Calculated properties

compound & space group & case & functional & remark & result \\
\hline
tetragonal Ga$_{3}$CuBa & I4mm, No. 107 & +1.6% isotropic strain within the (001) plane & DFT-r2SCAN & - & unit-cell edge length a 4.489 angstrom; c lattice constant 10.74 angstrom; D$_{calc}$ 6.293 g/cm³; mean distance to the closest neighbouring atom 2.730 angstrom; shortest Cu–neighbor distance in the first coordination shell 2.550 angstrom; longest Cu–neighbour distance in the first coordination sphere 2.611 angstrom \\
orthorhombic CrWSc & Imma, No. 74 & - & DFT-r2SCAN & - & density of states within about 0.2 eV of the Fermi energy 1.185 states/eV per atom \\
cubic SnU & Pm-3m, No. 221 & - & rVV10 & - & ΔH$_{f}$ 0.00 eV/atom \\
monoclinic MnAt$_{2}$ & C2/m, No. 12 & - & PBEsol+SOC & - & net spin moment 0.00 μB per atom \\
monoclinic IrFe$_{2}$Rh$_{6}$Ti$_{3}$ & C2/m, No. 12 & - & DFT-r2SCAN & doubtful & mean atomic volume 14.0 Å3/atom \\
orthorhombic Mo$_{11}$Nb & Immm, No. 71 & - & MACE-MPA-0 (machine-learned potential) & - & bulk modulus 308 GPa \\
triclinic ordered NaAl$_{0.5}$Ga$_{0.5}$S$_{0.5}$Se$_{1.5}$ & P1, No. 1 & with the lattice vectors of Cu$_{2}$AlGaSSe$_{3}$ & DFT-PBEsol & - & hole conductivity effective mass (directional harmonic mean) 1.321 m_e \\
monoclinic SnGe$_{2}$SeTe$_{2}$ & Cm, No. 8 & +0.75% strain applied along the [010] axis & HSE06@PBE & - & calculated band gap 0.60 eV \\